Calculated properties

- HfTiCu (I4mm): HSE06 (remark: doubtful: it includes the strain energy of another functional's geometry) ΔE<sub>f</sub> -0.09 eV atom⁻¹
- CaMgGe (Pnma, #62): PBEsol bulk modulus K 50 GPa